Simulation summary

[r2SCAN] TiGeO4 in Pmmm, Cl at the O position (next to 1 Ge and 2 Ti), 1 out of 24: calculated width of the largest electronic gap close to EF = 1.442 eV, calculated E_LUMO − E_HOMO = 0.377 eV
[HSE06] Sr3CaF8 in I4/mmm, Ag at the Ca position, 1 out of 4: calculated width of the largest electronic gap close to EF = 5.748 eV, calculated E_LUMO − E_HOMO = 1.933 eV, total magnetic moment per cell = 1 μ_B, maximum spin magnetic moment on a single atom = 0.713 μ_B
[HISS] MgGaAlO4 in C2/m, neutral Ga monovacancy, supercell of 42 atoms: calculated width of the largest electronic gap close to EF = 4.053 eV, calculated E_LUMO − E_HOMO = 0.692 eV, total magnetic moment per cell = 3 μ_B, maximum spin magnetic moment on a single atom = 0.786 μ_B
[HISS+SOC] Li2LaYTe4 in P2/m: calculated width of the largest electronic gap close to EF = 1.573 eV, calculated E_LUMO − E_HOMO = 1.573 eV
[HSE06] Ga3Al5As8 in Cm, neutral native Ga interstitial, supercell of 64 atoms: calculated width of the largest electronic gap close to EF = 1.592 eV, calculated E_LUMO − E_HOMO = 0.000 eV
[HSE06] NaLiSiH6 in P312, neutral Na on the Si site, supercell of 72 atoms: calculated width of the largest electronic gap close to EF = 2.373 eV, calculated E_LUMO − E_HOMO = 0.000 eV
[r2SCAN] Cd2Zn2SSe3 in P3m1, Bi substituting for Se (next to 4 Zn), 1 in 12 (remark: doubtful: the moment doesn't fit the electron count, so bands are partly filled on this k-mesh): calculated width of the largest electronic gap close to EF = 0.335 eV, calculated E_LUMO − E_HOMO = 0.000 eV
[DD-RSH-CAM] BaBOF3 in P21/c, Si at the B position, 1 out of 8 (remark: doubtful): calculated width of the largest electronic gap close to EF = 5.197 eV